Simulation summary

| formula | symmetry | system | method | remark | result |
|---|---|---|---|---|---|
| tetragonal Cu<sub>2</sub>FeRh | I-4m2, no. 119 | - | r2SCAN + spin-orbit coupling | - | orbital contribution to the Fe magnetic moment with spins oriented along the c axis 0.061 Bohr magnetons; orbital contribution to the Rh magnetic moment with spins oriented along the c axis 0.039 Bohr magnetons; Fe orbital moment for magnetization along the a axis 0.062 Bohr magnetons; Rh orbital moment for magnetization along the a axis 0.043 Bohr magnetons |
| rhombohedral AgS<sub>3</sub>SeSn<sub>2</sub> | R-3m, no. 166 | - | r2SCAN+rVV10 | - | bulk elastic modulus 42 GPa |
| Rh2MnAl | P4/mmm | - | r2SCAN + spin-orbit coupling | - | orbital contribution to the Rh magnetic moment with spins oriented along the c axis -0.003 Bohr magnetons; orbital contribution to the Mn magnetic moment with spins oriented along the c axis 0.020 Bohr magnetons; Rh orbital moment for magnetization along the a axis 0.001 Bohr magnetons; Mn orbital moment for magnetization along the a axis 0.021 Bohr magnetons |
| rhombohedral BaCa<sub>3</sub>Zn<sub>3</sub> | R-3m, no. 166 | - | DFT-r2SCAN | - | electric field gradient V<sub>zz</sub> at Ba 5.55 ×10²¹ V/m²; Ba quadrupolar asymmetry parameter η<sub>Q</sub> 0.00; modulus of the barium nuclear quadrupole coupling e²Qq/h 31.6 MHz; frequency of the uppermost Ba NQR line 15.8 MHz; electric field gradient V<sub>zz</sub> at Ca -1.45 ×10²¹ V/m²; Ca quadrupolar asymmetry parameter η<sub>Q</sub> 0.69 |
| monoclinic LaO<sub>4</sub>Sb | P2<sub>1</sub>/c, no. 14 | silicon replacing antimony | r2SCAN with HSE06 band edges | further charges may be stable | (-1/+1) defect level above the top of the valence band 1.60 eV; (-1/+1) defect level below the bottom of the conduction band 3.36 eV |
| YCu2ScTe4 | P2/m | - | GW (G0W0 from r2SCAN) | - | calculated E<sub>gap</sub> with SO coupling 0.75 eV |
| B-O<sub>5</sub>Ta<sub>2</sub> | - | chromium interstitial | r2SCAN with HSE06 band edges | - | (+3/+4) defect level above the top of the valence band 1.38 eV; (+3/+4) defect level below the bottom of the conduction band 3.32 eV; (+2/+3) defect level above the top of the valence band 3.91 eV; (+2/+3) defect level below the bottom of the conduction band 0.78 eV; (+1/+2) defect level above the top of the valence band 4.04 eV; (+1/+2) defect level below the bottom of the conduction band 0.66 eV |
| monoclinic F<sub>6</sub>InIr | C2/m, no. 12 | - | r2SCAN+rVV10 | - | modulus of the iridium nuclear quadrupole coupling e²Qq/h 175 MHz; frequency of the uppermost Ir NQR line 89.6 MHz |
| trigonal BaIrNiO<sub>6</sub> | P312, no. 149 | 193Ir Mössbauer spectrum | DFT-r2SCAN | - | Ir quadrupole splitting 1.64 mm/s; electric field gradient V<sub>zz</sub> at Ir 10.6 ×10²¹ V/m²; Ir quadrupolar asymmetry parameter η<sub>Q</sub> 0.06 |
| monoclinic La<sub>5</sub>NO<sub>2</sub>S<sub>4</sub> | C2/m, no. 12 | oxygen-on-sulfur antisite, site 4i at 0.34 0 0.76, in the growth that favours it most | r2SCAN with HSE06 band edges | further charges may be stable | defect formation energy with E<sub>F</sub> halfway between the VBM and CBM 0.66 eV |
| hexagonal AuBi<sub>2</sub>Y<sub>6</sub> | P-62m, no. 189 | - | r2SCAN+rVV10 | - | A<sub>U</sub> 0.71 |
| As2TeSe2 | C2/m | Te vacancy | r2SCAN+rVV10 with HSE06 band edges | further charges may be stable; From another starting structure this defect rearranged the whole cell, so a lower form exists, its energies are upper limits, and its levels may be wrong. But that is only a suspicion, since that run was in the first supercell, whose crystal had moved, and may have been on another site | (0/+2) defect level above the top of the valence band 0.44 eV; (0/+2) defect level below the bottom of the conduction band 0.56 eV |
| W<sub>25</sub>O<sub>75</sub> glass (at.%) | - | copper interstitial, mean over sites, Fermi level at the valence band's top, against fcc Cu | DFT-r2SCAN | the same calculation in HSE06 failed its lab check; a learned potential made the glass | ΔE<sub>f</sub> (charge state +3) -4.19 eV |
| TiTa3Nb | C2/m | - | DFT-r2SCAN | - | C<sub>46</sub> 2.1 GPa |
| tetragonal AgRh<sub>2</sub>Y<sub>5</sub> | I4/mcm, no. 140 | - | DFT-r2SCAN | - | A<sub>U</sub> 0.19 |
| orthorhombic Ga<sub>3</sub>MnV<sub>12</sub> | Pmmm, no. 47 | - | r2SCAN + spin-orbit coupling | - | magnetocrystalline anisotropy coefficient 0.0087 MJ/m³; magnetocrystalline anisotropy energy 0.012 meV per magnetic atom |